Simulation summary

Task: estimate the DFT (r2SCAN) result for Pb2AgRb3F9 in P-3m1, #164.
Answer: sizes of spin moments (with spin-orbit coupling, Ag) 0.27 μB